Calculated properties

[SOGGA] Ga2Se3 (space group I41md), neutral Se-on-Ga antisite, 40-atom cell, Ga-rich (remark: doubtful: it includes the strain energy of another functional's geometry): defect formation energy = 3.68 eV
[DFT (PBEsol)] BaCa3Al8 (space group R3m), neutral Ba-on-Ca antisite (next to 12 Al, 3 Ba and 1 Ca), 48-atom cell, from the pure elements: defect formation energy = 0.22 eV
[TM] KNiRhCl6 (space group P312, #149), neutral native Rh interstitial, 27-site supercell, all Δμ = 0 relative to the elemental phases (remark: doubtful: it includes the strain energy of another functional's geometry): defect formation energy = 3.25 eV
[mBEEF] AuSbS2 (space group P-1, #2), neutral Sb-site vacancy, 32-site supercell, all Δμ = 0 relative to the elemental phases (remark: doubtful: it includes the strain energy of another functional's geometry): defect formation energy = 1.73 eV
[DFT (r2SCAN)] Y3AsTe2 (space group P-3m1, #164), neutral Te-site vacancy, 54-site supercell, all Δμ = 0 relative to the elemental phases: defect formation energy = 3.74 eV
[TM] ordered W0.8Mo0.2S2 (space group R3m, #160), neutral W-site vacancy (site 4 of 4), 45-site supercell, all Δμ = 0 relative to the elemental phases (remark: doubtful: it includes the strain energy of another functional's geometry): defect formation energy = 6.11 eV
[PET-MAD-S 1.6+D3(BJ) (machine-learned potential)] SnPt2S4Se2 (space group P3m1), neutral S vacancy (site 2 of 4), 36-atom cell, from the pure elements: defect formation energy = 2.57 eV
[PET-OMat-S (machine-learned potential)] FePt4Ni3 (space group P4mm), neutral Ni vacancy (next to 2 Fe, 6 Ni and 4 Pt), 32-atom cell, from the pure elements: defect formation energy = 1.36 eV
[rMS-RPBEl] TiPt2S2Se4 (space group P-3m1, #164), neutral Se-site vacancy (site 2 of 2), 36-site supercell, all Δμ = 0 relative to the elemental phases (remark: doubtful: it includes the strain energy of another functional's geometry): defect formation energy = 1.43 eV
[PET-OMat-S (machine-learned potential)] ordered Hf0.75Zr0.25Sb0.5As0.5 (space group P3m1, #156), neutral Sb-site vacancy (next to 6 Hf), 32-site supercell, all Δμ = 0 relative to the elemental phases: defect formation energy = 3.13 eV
[MACE-MPA-0 (machine-learned potential)] PtPd12In3 (space group P4/mmm, #123), neutral In-site vacancy (site 2 of 2), 32-site supercell, all Δμ = 0 relative to the elemental phases: defect formation energy = 3.24 eV
[DFT (PBEsol)] Fe3Pd13 (space group Amm2), neutral Pd vacancy (site 5 of 7), 32-atom cell, Pd-rich: defect formation energy = 1.73 eV
[DFT (r2SCAN)] TlMnVCl6 (space group P312, #149), neutral Cl-site vacancy, 27-site supercell, all Δμ = 0 relative to the elemental phases (remark: doubtful: the reference from which the result counts may be unsound): defect formation energy = 1.69 eV
[DFT (PBEsol)] Ta4Ni3 (space group Cmmm), neutral Ni-on-Ta antisite (14-fold site), 28-atom cell, Ni-rich: defect formation energy = -0.34 eV
[hybrid DFT (HSE06)] Rb3RhF6 (space group P-1), neutral Rb interstitial, 30-atom cell, from the pure elements (remark: doubtful: it includes the strain energy of another functional's geometry): defect formation energy = -0.11 eV
[DFT (r2SCAN)] SnGe4Si9 (space group R3m, #160), neutral Ge-site vacancy (next to 1 Ge and 3 Si), 42-site supercell, all Δμ = 0 relative to the elemental phases: defect formation energy = 2.84 eV